Formula; Symmetry; System; Functional; Volume [Å³ per atom]
CoNiAg14; Cmmm, #65; -; PET-OMat-S (machine-learned potential); 17.0
Sn2Ge3SSe4; R3m, #160; -; DFT-HSE06; 24.4
alpha-NiMoO4; C2/m, #12; -; DFT-r2SCAN; 12.1
Pd6NiAg; P4/mmm, #123; uniaxial [001] strain of +1%; MACE-MPA-0 (machine-learned potential); 15.3
ZrFePb2O6; Fm-3m, #225; -; DFT-r2SCAN; 12.6
Mg2Hg3Te5; I-4m2; +1.6% biaxial strain in the (001) plane; DFT-HSE06; 35.0
Zr3Fe2Cu; Cmmm, #65; +2% equibiaxial strain in (001); EAM (force field); 16.0
Ca8BiSbTe4Br2; C222, #21; -; PET-OMat-S (machine-learned potential); 32.5